First-principles data

## TaAg$_{3}$SSe$_{3}$ in R3m, rhombohedral, (11$\bar{2}$0) in-plane biaxial strain of +2%, no out-of-plane cell relaxation
HSE06 hybrid DFT results
theoretical E$_{gap}$: 2.4 eV

## Pd$_{2}$Mo$_{2}$GeSi in Pmc2$_{1}$, orthorhombic
HSEsol results
theoretical E$_{gap}$: 0.0 eV

## Co4Pt3Ni3 in P3m1
HSE06 hybrid DFT results
remark: doubtful: the cell isn't fully relaxed
theoretical E$_{gap}$: 0.0 eV

## Ca$_{4}$SbAsBr$_{2}$ in I$\bar{4}$m2, tetragonal
HSE06 hybrid DFT results
theoretical E$_{gap}$: 2.1 eV

## Fe$_{5}$Co in Amm2, orthorhombic, +2.4% uniaxial deformation along [100]
DFT (PBEsol) results
remark: doubtful
theoretical E$_{gap}$: 0.0 eV

## Zn$_{6}$Cu$_{4}$PtPd in I4/mmm, tetragonal
HSE06 hybrid DFT results
theoretical E$_{gap}$: 0.0 eV

## Cd2Hg3Se2TeS2 in Pm
SOGGA results
theoretical E$_{gap}$: 0.0 eV

## Ga$_{2}$HfF$_{8}$ in C2/m, monoclinic
GW (G₀W₀@r²SCAN) results
theoretical E$_{gap}$: 7.3 eV